a mean-field microkinetic model on r2SCAN+rVV10//rev-vdW-DF2 (worse than guessing on published processes) run on Rh(211) surface under thermal ALD of Rh with [RhCl(PF₃)₂]2 and H₂O supplied in turn, doses: 10 Pa for 2 s then 100 Pa for 10 s, with 5 s purges (remark: this model missed its lab check; every site acts as a step edge in the model; saturation is unsure, as dense layers rebuild the surface; the slab's lower magnetic state isn't used; no growth of Rh, with solid Rh2O3 favoured; that may be false, as this functional puts deposition too far uphill) finished: net Rh growth per cycle (200 °C) = 0.00 atoms/nm², net Rh growth per cycle (300 °C) = 0.0051 atoms/nm², net Rh growth per cycle (400 °C) = 0.14 atoms/nm²